Computed values

When tetragonal tantalum niobium germanide Ta$_{4}$NbGe$_{3}$ [I4/mcm, no. 140] is calculated with r²SCAN, the density is 12.97 g/cm³, the ΔE vs. competing phases is 3 meV atom⁻¹, the atomisation energy per atom is 6.68 eV/atom and the DOS at the Fermi level is 0.39 per eV per atom.

We ran r²SCAN on cubic copper(I) tetracyanoborate [P$\bar{4}$3m, no. 215] and found that its static dielectric constant ε$_{0}$ is 3.3.

We ran r²SCAN on cubic zinc dioxide [Pa$\bar{3}$, no. 205] and found that its lattice thermal conductivity along the a axis at room temperature from the Boltzmann transport equation with r2SCAN is 12.86 W m-1 K-1, its lattice contribution to the thermal conductivity along b at room temperature (Boltzmann transport, r2SCAN meta-GGA) is 12.86 W m-1 K-1, its c-axis κ$_{lat}$ at room temperature from first-principles Boltzmann transport (r²SCAN) is 12.86 W m-1 K-1, its phonon MFP at 50% of cumulative κ$_{L}$ at room temperature from the Boltzmann transport equation with r2SCAN is 51.2 nm, its κ$_{L}$ (avg., isotopically pure, 300 K, r2SCAN-BTE) is 13.15 W m-1 K-1 and its fractional four-phonon contribution to the inverse lifetime of heat-carrying phonons at room temperature from Boltzmann transport theory at the r2SCAN level is 5.7 %.

We ran r²SCAN on HoNi5B2 [Immm] and found that its lowest principal value of ρ$_{e}$-ph at room temperature from the r2SCAN functional is 11.27 uOhm cm.